Computed values

| formula | space group | case | functional | remark | result |
|---|---|---|---|---|---|
| Nb₃Al₂C | P4₁32 | Cr_{Nb} defect, sublattice concentration 1/24 | r2SCAN meta-GGA | doubtful: the moment doesn't fit the electron count, so bands are partly filled on this k-mesh | net spin moment of the cell 2.399 μB; largest spin moment on one atom 2.336 μB |
| Cu2HgSnSe2Te2 | C2 | S substituting for Se, 1 in 8 | HSE06 hybrid DFT | - | density of states within about 0.4 eV of the Fermi level 0.037 states/eV per atom |
| BaGa₃Al | I4mm | - | MACE-MPA-0 (machine-learned potential) | - | shear modulus (Hill average) 28.58 GPa; Young's modulus (Hill average) 71.57 GPa; elastic constant C11 78.57 GPa; elastic constant C12 29.66 GPa; elastic constant C13 36.31 GPa; elastic constant C33 71.61 GPa |
| Sb₃AsS₆ | - | neutral As_{Sb} defect (3-fold site) in a sheet, supercell of 40 atoms | HISS | doubtful | ionization potential 6.06 eV |